First-principles data

| Compound | Symmetry | Case | Theory | Result |
|---|---|---|---|---|
| Tl3InS3 | P21/m | - | r2SCAN+rVV10 | nearest neighbours (In–S) 2.61 Å; nearest neighbours (Tl–S) 2.89 Å |
| C₁₄H₁₆N₂O₆Zn | P2₁/c | - | r2SCAN+rVV10 | hole mass (at 8° from the normal to the bc plane) 2.9 m_e; hole mass (along b) 7.4 m_e; hole mass (at 8° from c) 8.3 m_e |
| Pb₂GeS₄ | P2₁/c | - | r2SCAN+rVV10 | electron density of states mass 1.7 m_e; effective density of conduction states at 300 K 5.4e+19 per cm³; distance to the next conduction band 0.00 eV; hole mass 0.99 m_e; hole density of states mass 1.1 m_e; effective density of valence states at 300 K 2.9e+19 per cm³ |
| YMg₃Ag₄ | P4/mmm | - | r2SCAN | reflectance (450 nm) 64 %; reflectance (550 nm) 73 %; reflectance (633 nm) 74 %; reflectance (650 nm) 73 % |
| CaGa₂Sb₂ | R3̄m | 121Sb Mössbauer effect | r2SCAN+rVV10 | isomer shift against InSb (Sb) 1.07 mm/s; quadrupole coupling (Sb) 4.99 mm/s; field gradient Vzz (Sb) -11.4 ×10²¹ V/m²; field gradient's asymmetry (Sb) 0.00 |
| CuCo₂Se₄ | C2/m | - | r2SCAN | mean Bader basin volume (Cu) 11.4 Å³; mean Bader basin volume (Co) 10.3 Å³; mean Bader basin volume (Se) 22.0 Å³ |
| Ca2(SO3)(SO4) | P-1 | - | r2SCAN | energy above hull 96 meV/atom; cohesive energy 5.02 eV/atom; density 2.96 g/cm³ |
| SnO(SeO₃) | Ima2 | - | HSE06 | calculated band gap 3.74 eV |
| YIrF₇ | P2₁/c | - | r2SCAN | bulk modulus 55 GPa |
| Sr₃P₁₄ | P2₁/c | - | r2SCAN shifted to the HSE06 gap | calculated onset above band gap 0.07 eV; onset of direct absorption at 10 per μm 2.82 eV; direct absorption at 589 nm 0.00 per μm; efficiency of an ideal solar cell 0.5 μm thick by direct absorption 10.1 % |
| RbSeF₆ | R3̄m | - | r2SCAN | mean Bader charge (Rb) 0.94 e; mean Bader charge (Se) 2.78 e; mean Bader charge (F) -0.62 e |
| C15H10Cl2O2 | P-1 | - | r2SCAN+rVV10 | hole mass (at 12° from [101]) 1.6 m_e; hole mass (at 10° from [110]) 5.1 m_e; hole mass (at 22° from [1−10]) 45 m_e |
| CaY2Cu2AgIn3 | Amm2 | - | r2SCAN | resistivity times mean free path along worst axis 27.3 ×10⁻¹⁶ Ω m² |
| C₅H₉N₃O | P2₁/c | - | HSE06 | calculated band gap 5.48 eV |
| Rb₃Mg₂Cl₇ | I4/mmm | - | HSE06 | calculated least direct gap 6.47 eV; calculated band gap with spin-orbit coupling 6.15 eV |
| Y₂RhPd | P4/mmm | - | r2SCAN | shear modulus 35.3 GPa; Young's modulus 95.5 GPa; Poisson ratio 0.35; density 7.78 g/cm³; hydrostatic bulk modulus 106 GPa; universal anisotropy index 0.02 |
| La₂Ni₄RhSi₃ | P4̄m2 | - | r2SCAN | states at the Fermi level per eV per atom of its element (La 5d) 0.60; states at the Fermi level per eV per atom of its element (La 4f) 0.093; states at the Fermi level per eV per atom of its element (Ni 3d) 0.79; states at the Fermi level per eV per atom of its element (Rh 4d) 1.29; states at the Fermi level per eV per atom of its element (Si 3p) 0.51 |
| HoFeGe₂ | P2₁/m | - | r2SCAN | mean Bader basin volume (Ho) 16.9 Å³; mean Bader basin volume (Fe) 13.6 Å³; mean Bader basin volume (Ge) 20.8 Å³ |
| Ca₃CoO₆ | C2 | - | r2SCAN+U | effective density of valence states at 300 K 4e+20 per cm³; distance to the next valence band of its spin 0.01 eV; distance to the valence top of the other spin 0.12 eV |
| Ta₄AlC₂S | P6̄m2 | - | r2SCAN | absorption of a small sphere in water (400 to 700 nm) 16 μm²/μm³; absorption of a small sphere in water (700 to 1350 nm) 4.8 μm²/μm³ |
| Rh₆Pt | C2/m | - | r2SCAN | states at Fermi level with spin-orbit coupling 1.30 per eV per atom; cohesive energy with spin-orbit coupling 5.26 eV/atom |
| Au₈GaAl₂ | C2/m | - | r2SCAN | field gradient Vzz (Ga) -10.4 ×10²¹ V/m²; field gradient's asymmetry (Ga) 0.66; quadrupole coupling size (Ga) 42.9 MHz; highest NQR line (Ga) 23.0 MHz; field gradient Vzz (Al) -1.29 ×10²¹ V/m²; field gradient's asymmetry (Al) 0.83 |
| Sr₂UVS₆ | P1̄ | - | r2SCAN | nearest neighbours (V–S) 2.42 Å; nearest neighbours (U–S) 2.59 Å; nearest neighbours (Sr–S) 2.98 Å |
| BeGaAlSe₄ | I4̄ | - | r2SCAN+SOC | valence split off energy 0.39 eV; valence spin splitting 0.00 meV; conduction spin splitting 0.00 meV; conduction spin splitting coefficient α 0.10 eV Å |